First-principles data

ordered Sn$_{0.375}$Si$_{0.125}$Ge$_{0.5}$ (space group #156) (biaxially strained by +1.5% in the (0001) plane) was studied in DFT (PBE), where its density of states within about 0.2 eV of the Fermi level equals 0.082 states/eV per atom, its energy relative to the unstrained cell equals 4.299 meV/atom and its mean in-plane stress, positive in tension equals 1.681 GPa. HfNbO6Pb2 (space group P4/mmm) was studied in DFT (PBE), where its density of states within about 0.2 eV of the Fermi level equals 0.385 states/eV per atom. TiWAgCu$_{2}$ (space group #107) was studied in rev-vdW-DF2, where its density of states within about 0.2 eV of the Fermi level equals 0.887 states/eV per atom. Within DFT (PBEsol), Ni2GeSi (space group Pmm2) (+2% uniaxial strain along [100], other dimensions held) is found to have a density of states within about 0.2 eV of the Fermi level of 0.328 states/eV per atom and a mean Fermi velocity of 5.713 10⁵ m/s. Within DFT (PBE), Hg$_{4}$Sb (space group #166) is found to have a density of states within about 0.2 eV of the Fermi level of 0.373 states/eV per atom. europium telluride (space group #225) (-2% [111] uniaxial strain) was studied in DFT (PBE) (remark: doubtful), where its density of states within about 0.2 eV of the Fermi level equals 0.599 states/eV per atom and its spin polarisation near the Fermi level equals 83.27 %. Within TPSS, iridium ditelluride (space group #12) (biaxially strained by +1% in the (001) plane) is found to have a density of states within about 0.2 eV of the Fermi level of 0.209 states/eV per atom. Ga$_{4}$N$_{3}$As (space group #25) was studied in DFT (PBEsol) (remark: doubtful: the k-mesh, or the interpolation on it, may be too coarse), where its density of states within about 0.2 eV of the Fermi level equals 0.088 states/eV per atom. ordered Sn$_{0.5}$Ge$_{0.5}$Te (space group #31) (-2.25% biaxial strain in (010), no Poisson relaxation) was studied in rVV10 (remark: doubtful), where its density of states within about 0.2 eV of the Fermi level equals 0.061 states/eV per atom. Within DFT (PBE), NiCu$_{4}$ (space group #12) is found to have a density of states within about 0.2 eV of the Fermi level of 0.475 states/eV per atom. TaWSe$_{4}$ (space group #10) was studied in DFT (PBEsol), where its density of states within about 0.2 eV of the Fermi level equals 0.495 states/eV per atom. C15 NbCo2 (space group Fd-3m) (+1% biaxial strain in the (001) plane) was studied in DFT (PBEsol), where its density of states within about 0.2 eV of the Fermi level equals 1.679 states/eV per atom. cubic perovskite CaMoO$_{3}$ (6 GPa) was studied in DFT (PBE), where its density of states within about 0.2 eV of the Fermi level equals 0.353 states/eV per atom. Ni2In-type dicobalt germanide (5 GPa) was studied in DFT (PBEsol), where its density of states within about 0.2 eV of the Fermi level equals 1.028 states/eV per atom. TiSSe (space group #156) was studied in DFT (LDA), where its density of states within about 0.2 eV of the Fermi level equals 0.269 states/eV per atom. HfTaNb$_{2}$N$_{4}$ (space group #10) (2.5 GPa) was studied in DFT (LDA), where its density of states within about 0.2 eV of the Fermi level equals 0.371 states/eV per atom. Within SCAN, rock-salt TiC (space group Fm-3m) is found to have a density of states within about 0.2 eV of the Fermi level of 0.127 states/eV per atom. Within DFT (PBE), WMoO5 (space group I4mm) is found to have a density of states within about 0.2 eV of the Fermi level of 0.408 states/eV per atom. PtIrSi$_{2}$ (space group #31) (biaxially strained by +1% in the (001) plane) was studied in DFT (PBE), where its density of states within about 0.2 eV of the Fermi level equals 0.145 states/eV per atom, its energy relative to the unstrained cell equals 3.095 meV/atom and its mean in-plane stress, positive in tension equals 3.254 GPa. Within DFT (PBE), TiNbCo$_{4}$ (space group #216) (+1.5% biaxial strain in (001), no Poisson relaxation) is found to have a density of states within about 0.2 eV of the Fermi level of 1.488 states/eV per atom, a spin polarisation near the Fermi level of -18.07 %, a largest spin moment on one atom of 0.508 μB, an energy relative to the unstrained cell of 7.949 meV/atom and a mean in-plane stress, positive in tension of 6.651 GPa. Within DFT (LDA), SbNbSe4 (space group P-6m2) is found to have a density of states within about 0.2 eV of the Fermi level of 0.740 states/eV per atom. C15 Laves phase BaPd$_{2}$ (same cell size and shape as BaRh$_{2}$) was studied in DFT (PBEsol) (remark: doubtful), where its density of states within about 0.2 eV of the Fermi level equals 0.193 states/eV per atom. Within AM05, Bi$_{2}$RuFeO$_{6}$ (space group #146) is found to have a density of states within about 0.2 eV of the Fermi level of 0.579 states/eV per atom, a spin polarisation near the Fermi level of 39.18 % and a largest spin moment on one atom of 3.379 μB. Within DFT (PBEsol), yttrium nickel borocarbide (space group #139) (10 GPa) is found to have a density of states within about 0.2 eV of the Fermi level of 0.440 states/eV per atom.